Simulation summary

Within DD-PBE0 on HSE06 geometries, a C atom occupying an O lattice site in monoclinic ZrO2 (charge +2, spin 1, on the O site with 3 Zr at a mean 2.09 Å, about C1 symmetry, nucleus: Zr with 6 O at 2.03 to 2.19 Å and 1 C at 2.40 Å, 2.4 Å from the atom with the most spin) (remark: this charge is never the stable one; the ground state is unsure; the isotropic part is numerically unsure by about 3 MHz; the isotropic part lacks core polarization) is found to have an a_iso(⁹¹Zr) of 8.23 MHz. Within HSE06 on r2SCAN geometries, a Ga atom (neighbours O at 1.81, 1.81 and 1.86 Å; nearest metal Ga at 3.16 Å; 1.88 Å from the defect) with the most spin in its sphere at an O vacancy (charge +1; the missing O was bonded to 2 In and 1 Ga; nearest metals In at 1.7 Å, Ga at 1.9 Å, In at 2.3 Å, Ga at 3.7 Å and Ga at 3.7 Å) in amorphous InGaZnO4 (a-InGaZnO4) (remark: not checked against measurements; a learned potential made the glass; this method's Ga and In couplings were 30 to 70% too small in two measured radicals; the isotropic part lacks core polarization; this form is never the stable one in HSE06) is found to have a ⁶⁹Ga isotropic HFC constant of 809 MHz, a ⁶⁹Ga hyperfine tensor principal component with the smallest absolute value of 760 MHz, a gallium-69 principal hyperfine parameter A of intermediate magnitude of 762 MHz and a principal ⁶⁹Ga hyperfine coupling constant of largest magnitude of 905 MHz. Within PBE0-D3(BJ), the gas-phase reaction Mo(CO)5(N2) → Mo(CO)5 + N2 (remark: this method missed its lab check) is found to have a bond dissociation enthalpy at 298 K of 86.9 kJ mol⁻¹ and a ΔS(298 K, 1 bar) for the reaction of 144 J/(mol K). Ru2Si in Pnma (0.2 at.% excess Ru) was studied in PBEsol + transition-state theory with r2SCAN vibrations (remark: the same calculation in r2SCAN missed its lab check on diffusion in compounds; a lower path may exist), where its Arrhenius activation energy of the b-axis net-transport diffusion coefficient (not the tracer one) of Ru at 300 °C equals 3.60 eV, its log10 D_Ru (cm²/s) at 100 °C, ∥ b, net transport, not tracer equals -48.4, its log10 D_Ru (cm²/s) at 300 °C, ∥ b, net transport, not tracer equals -31.4 and its log10 D_Ru (cm²/s) at 400 °C, ∥ b, net transport, not tracer equals -26.7. Within rev-vdW-DF2, the band of the Si-O stretch of O bonded to Hf and Si (mixed with the Hf-O stretch of O bonded to Hf and Si; one mode per cell) at the reacting site before the step Hf-O-H* + SiH3(NiPr2) → Hf-O-SiH3* + HNiPr2 (earlier: HfCl4 binds at O-H and loses Cl as HCl, then H2O replaces the grafted group's Cl with OH, releasing HCl (three times)) on α-cristobalite SiO2(101) with a single-silanol density of 4.9 nm⁻² (computational cell 1.6 nm² in area) is found to have a mean bond distance of the stretching bonds of 1.621 Å. Diffusion of interstitial He in fcc Rh (path: the lowest for long-range travel) was studied in PBEsol (remark: this method missed its lab check), where its E_m(ΔV/V_0 = -1.5%, hydrostatic strain) equals 0.232 eV, its E_m(ΔV/V_0 = +1.5%, hydrostatic strain) equals 0.180 eV, its E_m under [100] uniaxial stress at -1% strain (most favourable orientation) equals 0.202 eV and its E_m under [100] uniaxial stress at +1% strain (most favourable orientation) equals 0.193 eV. Within PBEsol, N in an interstitial site of the (112) symmetric tilt grain boundary about [1-10] in C11b MoSi2 (one impurity atom per 0.82 nm²) (remark: not checked against measurements) is found to have an E_seg,min (bulk interstitial reference in MoSi2, negative = bound) of -1.23 eV. A P atom occupying a Si lattice site in beta-Si3N4 (charge 0, spin 1/2, about C1 symmetry, nucleus: Si with 4 N at 1.73 Å, 4.9 Å from the atom with the most spin) was studied in DD-PBE0 on HSE06 geometries (remark: this charge is never the stable one; the isotropic part lacks core polarization), where its Si-29 contact hyperfine constant equals -35.0 MHz and its A_dip(²⁹Si) (A∥ = A_iso + 2A_dip) equals -1.86 MHz. The complex formed by a F interstitial and a C interstitial in c-Si (charge 0, spin 1/2, about Cs symmetry, nucleus: Si with 1 F at 1.66 Å, 1 C at 1.79 Å and 2 Si at 2.31 Å, 1.79 Å from the atom with the most spin) was studied in DD-PBE0 on HSE06 geometries (remark: sensitive to the k-mesh), where its net spin within the atom's Voronoi cell equals 0.014 electrons. the gas-phase reaction Si(NMe2)3(OH) → Si(NMe2)3 + OH was studied in a collision-limit estimate on r2SCAN-D4//PBE0-D3(BJ) (remark: not checked against measurements), where its upper-limit estimate of log10(k_∞ / s⁻¹) at T = 200 °C equals -39.8, its upper-limit estimate of log10(k_∞ / s⁻¹) at T = 300 °C equals -29.6 and its upper-limit estimate of log10(k_∞ / s⁻¹) at T = 400 °C equals -22.5. Ce-substituted ZrO2 with the tetragonal P42/nmc structure and an Ce cation fraction of 25% (stress-free, Zr24Ce8O64 SQS supercell, one configuration) was studied in PBEsol (remark: not checked against measurements), where its calculated energy band gap (counting any defect levels) equals 2.20 eV. Bi adatom on a free-standing 1T-TiS2 monolayer containing a single top-layer S vacancy (TS for passing through the sheet) was studied in r2SCAN+rVV10, where its Δz from the sheet mid-plane (positive upward) equals -1.93 Å, its Bi Bader charge equals 0.70 e, its m_Hirshfeld(Bi) equals 0.04 Bohr magnetons, its spin moment of the whole cell (N↑ − N↓) equals 3 Bohr magnetons, its shortest bismuth–sulfur distance equals 2.59 Å and its shortest bismuth–titanium distance equals 2.97 Å. Within PBEsol on r2SCAN+rVV10 geometries, a shorted capacitor of wurtzite Al0.67Sc0.33N (0001) on Ti-ended TiN(111) and under Al(111) (8 cation planes thick, ordered alloy with zigzag chains of the rarer cation, rock-salt TiN and fcc Al strained to fit the film, abrupt single-domain model) (remark: not checked against measurements; the bottom electrode is strained by up to 5.6%; an electrode reconstructed; such voltages were far off in lab checks, mostly with the wrong sign) is found to have an internal bias voltage at zero displacement field (top minus bottom electron barrier height) of -0.13 V. Within harmonic transition-state theory on rev-vdW-DF2, the Ir(CH2CHCH2)(CO)2* → Ir(CO)2* + CH2CHCH2* reaction on silicon-terminated IrSi(011) (axes b < a < c) (remark: this method missed its lab check on barriers) is found to have a log10 of the rate constant of the forward reaction in s⁻¹ at 200 °C of 12.2, a log10 of the rate constant of the forward reaction in s⁻¹ at 300 °C of 12.3, a log10 of the rate constant of the forward reaction in s⁻¹ at 400 °C of 12.4 and a log10 of the site-normalized backward rate constant in s⁻¹ at unit coverages, 300 °C of 5.0. Within PBEsol, a random distribution of Si on the Ti sublattice of TiN in Fm-3m, #225 (c = 2.9/100 per lattice site, or 6% relative to Ti sites only) is found to have a typical spacing from one silicon atom to the closest other silicon atom of 4.51 Å, a typical nearest-neighbor distance from Si to Ti of 2.98 Å, a typical nearest-neighbor distance from Si to N of 1.93 Å, a typical spacing from one titanium atom to the closest other titanium atom of 2.93 Å, a typical nearest-neighbor distance from Ti to N of 2.08 Å and a typical spacing from one nitrogen atom to the closest other nitrogen atom of 2.95 Å. Within scalar-relativistic r2SCAN, the isolated neutral Ta–Bi diatomic system (unrestricted formalism, lowest electronic state obtained) is found to have a number of unpaired electrons (n_α − n_β) at r = 2 Å of 2, a number of unpaired electrons (n_α − n_β) at r = 2.2 Å of 2 and a number of unpaired electrons (n_α − n_β) at r = 2.4 Å of 2. Within LDA on r2SCAN+rVV10 geometries, a free-standing (100) film of 8 cation layers cut from polar orthorhombic (Pca21) Hf0.5Zr0.5O2 (polar axis c, Hf and Zr in alternate planes, in-plane lattice relaxed, with areas as cut, bare, faces named by its polarization as cut) (remark: not checked against measurements) is found to have a parent bulk phase energy with the monoclinic (P21/c) bulk set to zero of 43.3 meV per cation. Within CCSD(T)//ωB97X-D3(BJ), the gas-phase reaction e + WO2I2 → WO2I + I⁺ + 2e (remark: not checked against measurements; some of this molecule's thresholds have a large triples correction; includes a large, rough spin-orbit shift) is found to have a thermochemical onset at 0 K of 13.45 eV. Within ωB97M-V//ωB97X-D3(BJ), loss of Br⁻ from gaseous SiBr3⁻ to give SiBr2 (remark: not checked against measurements) is found to have a 0 K dissociation energy of 1.97 eV. Within r2SCAN with HSE06 band edges, Rh on Ga's site in beta-Ga2O3 in C2/m (on the 4i site with 6 O neighbours at a mean 2.00 Å) is found to have a minimum stable charge state of 0.00 e. the gas-phase dissociation Co(allyl)(CO)2 → Co(allyl)(CO) + CO was studied in B2GP-PLYP-D3(BJ)//ωB97X-D3(BJ) (remark: not checked against measurements; the double hybrid and the other functionals disagree), where its energy required to break the bond at T = 0 K equals 2.81 eV. perovskite-type SrTiO3 (film with -3% equibiaxial strain in the (001) plane, I4cm symmetry, axes a_pc ≤ b_pc, monodomain, cell fully clamped, 0 K) was studied in r2SCAN+rVV10 with PBEsol's Born charges and ε∞ (remark: this method missed its lab check; the cell is polar, so this may be a frozen ferroelectric's response; omits the quantum motion that keeps real SrTiO3 non-polar), where its effective out-of-plane k value over ±1 MV/cm equals 37.4, its induced out-of-plane polarisation at a field of 1 MV/cm, in the stiffer sense equals 2.98 μC/cm² and its out-of-plane energy storage density at 1 MV/cm (stiffer polarity) equals 1.46 J/cm³. Interstitial C next to interstitial H in 4H-SiC in P63mc (4H polytype, charge 0, spin 1/2, about Cs symmetry, nucleus: C with 4 Si at 1.85 to 1.91 Å, 2.75 Å from the atom with the most spin, mean of 2 alike) was studied in HSE06, where its smallest-magnitude principal component of the carbon-13 HFC tensor equals 26.6 MHz, its intermediate-magnitude principal value of the ¹³C hyperfine tensor equals 26.7 MHz, its largest-magnitude principal value of the ¹³C hyperfine tensor equals 35.3 MHz and its core-polarization contribution to the ¹³C isotropic hyperfine coupling constant equals -2.18 MHz. an adlayer of MeCp on Si-terminated PtSi(011) (axes b < a < c) (1.58 nm² cell) was studied in rev-vdW-DF2 (remark: not checked against measurements), where its mean reaction energy per adsorbate for forming the adlayer from CH4(g) and H2(g), at 0.6 nm⁻² equals 5.10 eV, its mean reaction energy per adsorbate for forming the adlayer from CH4(g) and H2(g), at 1.3 nm⁻² equals 5.09 eV, its mean reaction energy per adsorbate for forming the adlayer from CH4(g) and H2(g), at 1.9 nm⁻² equals 5.12 eV, its mean reaction energy per adsorbate for forming the adlayer from CH4(g) and H2(g), at 2.5 nm⁻² equals 5.13 eV, its mean reaction energy per adsorbate for forming the adlayer from CH4(g) and H2(g), at 3.2 nm⁻² equals 5.35 eV and its mean reaction energy per adsorbate for forming the adlayer from CH4(g) and H2(g), at 5.1 nm⁻² equals 5.70 eV.